* cubic yttrium oxide, substitutional Al on the Y site next to substitutional Si on the Y site, charge 0, spin 1/2, on the Y site with 6 O at a mean 2.28 Å and the Y site with 6 O at a mean 2.28 Å, about C1 symmetry, nucleus: Y with 6 O at 2.20 to 2.72 Å, with the most spin: PBEsol on HSE06 geometries (remark: hardly checked against measurements for such a metal; this charge is never the stable one; the orbital term is left out, and may be large; the isotropic part lacks core polarization) ⁸⁹Y Fermi contact coupling a_iso -84.8 MHz, ⁸⁹Y dipolar hyperfine coupling constant T (A∥ = A_iso + 2T) -3.89 MHz
* monoclinic hafnium oxide, substitutional La on the Hf site next to substitutional Y on the Hf site, charge -1, spin 1/2, about C1 symmetry, nucleus: Y with 7 O at 2.15 to 2.46 Å, part of the defect, 2.17 Å from the atom with the most spin: DD-PBE0 on HSE06 geometries (remark: this charge is never the stable one; the isotropic part lacks core polarization) ⁸⁹Y Fermi contact coupling a_iso 7.66 MHz, ⁸⁹Y dipolar hyperfine coupling constant T (A∥ = A_iso + 2T) -0.54 MHz